Calculated properties

At the hybrid DFT (HSE06) level, a Ge vacancy near the interface of SiO2 on relaxed Si0.25Ge0.75(001) (6.1 Å into the Si0.25Ge0.75 from interface 2, at a site bonded to 3 Ge + 1 Si) (remark: one site in one model; one charge is only metastable; not converged with the cell's size; this method missed its lab check) shows a transition level above valence band of Si0.25Ge0.75 (+1/0) of -0.14 eV, a transition level below conduction band of Si0.25Ge0.75 (+1/0) of 0.97 eV, a transition level above valence band of amorphous SiO2 (+1/0) of 4.23 eV and a transition level below conduction band of amorphous SiO2 (+1/0) of 3.24 eV.